Computed values

orthorhombic AgRbSe2TeZr (Cmcm, No. 63), neutral Ag vacancy, μ_Ag at the Ag-rich limit by r2SCAN+rVV10 => defect formation energy -0.2 eV
monoclinic intermetallic Ta3Ru8Sn5 (Cm, No. 8), neutral Ru vacancy, μ_Ru at the Ru-rich limit by r2SCAN => defect formation energy 0.3 eV
orthorhombic BeTiN2 (beryllium titanium nitride) (Pnma, No. 62), neutral N vacancy, μ_N at the N-rich limit by r2SCAN => defect formation energy 3.3 eV
HfCuAu (P4/nmm), neutral Cu vacancy, Cu-rich by r2SCAN => defect formation energy 0.8 eV
hexagonal W3Re2C4 (tungsten rhenium carbide) (P63/mmc, No. 194), neutral C vacancy, μ_C at the C-rich limit by r2SCAN => defect formation energy 2.2 eV
BaSc2ZrS6 (C2/m), neutral S vacancy, S-rich by r2SCAN+rVV10 => defect formation energy 4.4 eV
full-Heusler Co2MnSi, neutral Co vacancy, μ_Co at the Co-rich limit by r2SCAN => defect formation energy 1.6 eV
rhombohedral Mg3VS4 (magnesium vanadium sulfide) (R-3m, No. 166), neutral vanadium vacancy, μ_V at the V-rich limit by r2SCAN+rVV10 => defect formation energy 1.6 eV
monoclinic C39Si41 (Cm, No. 8), neutral Si vacancy, μ_Si at the Si-rich limit by r2SCAN => defect formation energy 1.1 eV
cubic TlMn7O12 (thallium manganese oxide) (Im-3, No. 204), neutral O vacancy, μ_O at the O-rich limit by r2SCAN => defect formation energy 3.2 eV
tetragonal intermetallic MnPd4 (I4/m, No. 87), neutral Mn vacancy, μ_Mn at the Mn-rich limit by r2SCAN => defect formation energy 2.8 eV
LaYN2 (Pna21), neutral N vacancy, N-rich by r2SCAN => defect formation energy 3.8 eV
Ni8MnO9 (P-31m), neutral Ni vacancy, Ni-rich by r2SCAN+U => defect formation energy 1.6 eV
stannite Ag2CdGeSe4 (I-42m, No. 121), neutral Ge vacancy, μ_Ge at the Ge-rich limit by r2SCAN+rVV10 => defect formation energy 3.3 eV
Li13W15N28 (C2/m), neutral N vacancy, N-rich by r2SCAN => defect formation energy 0.3 eV
hexagonal SrBe3O4 (strontium beryllium oxide) (P-62c, No. 190), neutral Be vacancy, μ_Be at the Be-rich limit by r2SCAN => defect formation energy 8.4 eV
orthorhombic BHf3N2 (Immm, No. 71), neutral N vacancy, μ_N at the N-rich limit by r2SCAN => defect formation energy 3.7 eV
rutile CoF2, neutral Co vacancy, μ_Co at the Co-rich limit by r2SCAN+U => defect formation energy 5.2 eV
Ni7Ti9O24 (R3), neutral O vacancy, O-rich by r2SCAN => defect formation energy 4.7 eV
BaBAsO5 (P3121), neutral O vacancy, O-rich by r2SCAN => defect formation energy 2.2 eV
Ti10Mo7Al47 (Pmmm), neutral Mo vacancy, Mo-rich by r2SCAN => defect formation energy 0.8 eV
rhombohedral Sr2AgP (strontium silver phosphide) (R-3m, No. 166), neutral Ag vacancy, μ_Ag at the Ag-rich limit by r2SCAN => defect formation energy -0.2 eV
Ag3PbZn4In(AsO4)6 (C2), neutral Zn vacancy, Zn-rich by r2SCAN => defect formation energy 5.3 eV
triclinic intermetallic Ni7Pt4 (P-1, No. 2), neutral Ni vacancy, μ_Ni at the Ni-rich limit by r2SCAN => defect formation energy 1.2 eV
triclinic GaGe15N32Zn16 (P1, No. 1), neutral N vacancy, μ_N at the N-rich limit by r2SCAN => defect formation energy 0.6 eV
Ba7LaIn4Ta4O24 (P-42m), neutral O vacancy, O-rich by r2SCAN => defect formation energy 4.4 eV
O3-NaO2Sc, neutral Sc vacancy, μ_Sc at the Sc-rich limit by r2SCAN => defect formation energy 14.0 eV
rhombohedral Al2Ca4Sb2Te3 (R-3m, No. 166), neutral Te vacancy, μ_Te at the Te-rich limit by r2SCAN+rVV10 => defect formation energy 4.5 eV
SnGe2Si (Cmcm), neutral Sn vacancy, Sn-rich by r2SCAN => defect formation energy 3.4 eV
monoclinic Ca2MgMoO6 (calcium magnesium molybdenum oxide) (P21/c, No. 14), neutral O vacancy, μ_O at the O-rich limit by r2SCAN => defect formation energy 5.1 eV
cubic Ca16NiS15 (calcium nickel sulfide) (Im-3m, No. 229), neutral S vacancy, μ_S at the S-rich limit by r2SCAN => defect formation energy 5.2 eV
CaNd2Os3Si9 (Fmm2), neutral Nd vacancy, Nd-rich by r2SCAN => defect formation energy 5.2 eV